Simulation summary

## AsSb3Se3Te3 (Pm)
DFT-HSE06 results
calculated smallest direct gap: 0.540 eV

## GeSi5Sn2 (P-42m), under uniaxial strain of +4.5% in the [110] direction, other dimensions fixed
DFT-HSE06 results
calculated energy gap: 0.38 eV